First-principles data

Calculations on In2AlP3 (Imm2) with r2SCAN+rVV10 yield a rigidity modulus of 39 GPa and a modulus of elasticity of 100 GPa. With hybrid DFT (HSE06), we obtain for In3AsP2 (Cc) a computed minimum vertical gap between the valence and conduction bands of 1.07 eV and a bandgap calculated with spin–orbit coupling (SOC) of 1.01 eV. With r2SCAN with hybrid band edges, we obtain for the a-Ta0.7Sc0.3O1.6N0.4/GaN insulator-semiconductor interface (remark: a learned potential made the glass) a ΔEv (semiconductor relative to the insulator) of 0.209 eV. Calculations on the GaSb0.5As0.5/In0.0625Ga0.9375As0.4375Sb0.5625 interface, (001) orientation, at the in-plane lattice constant of InAs with HSE06 + spin-orbit coupling yield a ΔEc (second layer relative to the first layer) of -0.00162 eV, a ΔEv (first layer relative to the second layer) of 0.00256 eV, a computed energy gap of the first layer of 0.299 eV and a computed energy gap of the second layer of 0.300 eV. Calculations on In2Al4O9 (P-3c1) with DFT (r2SCAN) yield a density of 5.42 g/cm^3, an energy relative to competing phases of 79 meV per atom and an atomization energy per atom of 5.73 eV per atom. With HSE06 + spin-orbit coupling, we obtain for the InSb0.1875As0.8125/Cd0.75Mg0.25S0.5Se0.5 interface, (110) orientation, at the in-plane lattice constant of InAs (remark: this method failed a lab check: barrier for electrons) a ΔEc (second layer relative to the first layer) of 0.399 eV. With r2SCAN+rVV10 with HSE06 band edges, we obtain for cubic Tm2O3(110) grown on tetragonal K2PtCl4(201) (remark: 4f levels left out) a ΔEv (film relative to the substrate) of -0.0443 eV and a ΔEc (film relative to the substrate) of 2.53 eV. Calculations on Cmc21 Rb2S3(110) on R-3c Al6Ge5(11-20) with r2SCAN+rVV10 with HSE06 band edges yield a ΔEv (film relative to the substrate) of -0.565 eV and a ΔEc (film relative to the substrate) of 1.02 eV. Calculations on monoclinic BaBiO3(010) grown on orthorhombic Zn2SnO4(100) [spinel (110)] with r2SCAN+rVV10 with HSE06 band edges yield a ΔEv (film relative to the substrate) of 1.15 eV and a ΔEc (film relative to the substrate) of -1.08 eV. Calculations on TiN(001) on a Hf-terminated SrHfO3(010) (orthorhombic perovskite type) substrate with r2SCAN+rVV10 with HSE06 band edges yield an n-type Schottky barrier height of 1.56 eV. With DFT (r2SCAN), we obtain for V4MoMn (P4/mmm) a V/N of 13.4 Å3/atom. With r2SCAN+rVV10, we obtain for P42/mnm SnO2(100) on P-3m1 SnSe2(0001) a work of separation W_sep of 0.341 J m⁻², a minimum atom–atom distance between film and substrate of 2.98 Å and an interfacial dipole energy of 0.639 eV. Calculations on Sc3Mo on amorphous ZrO2 with DFT (r2SCAN) (remark: a learned potential made the glass) yield a vacuum work function of the electrode cleaved from the insulator of 3.17 eV and a rigid work of separation of 4.47 J m⁻². Calculations on a film of tetragonal Ta2B(101) on trigonal BaMg2As2(0001) with r2SCAN+rVV10 yield a minimum atom–atom distance between film and substrate of 2.29 Å and an interfacial dipole energy of 0.842 eV. With r2SCAN+rVV10, we obtain for R3m KNO3(11-20) on I-42d AgAlTe2(101) a work of separation W_sep of 0.357 J m⁻², a minimum atom–atom distance between film and substrate of 1.86 Å and an interfacial dipole energy of -1.49 eV. Calculations on a film of cubic ScAl3(110) on orthorhombic LaLuO3(100) with r2SCAN+rVV10 (remark: this method failed a lab check: work of separation) yield a work of separation W_sep of 2.08 J m⁻².